DFT results

| formula | system | theory | remark | ¹⁷O quadrupolar coupling constant C_Q [MHz] |
|---|---|---|---|---|
| amorphous InGaZnO4 | O atom (bonded to 1 In, 2 Ga and 1 Zn; 3.75 Å from the defect) at interstitial H (charge -1; as a hydroxyl; nearest metals Ga at 2.5 Å, Ga at 2.7 Å, In at 2.8 Å, Ga at 3.2 Å and Zn at 3.2 Å) | HSE06 on r2SCAN geometries | such values missed their lab check; a learned potential made the glass; it may ionize in a larger cell; metals trap two of the electrons, and in HSE06 such forms are almost never as stable as charge +1; includes a lasting rearrangement of the glass | 3.30 |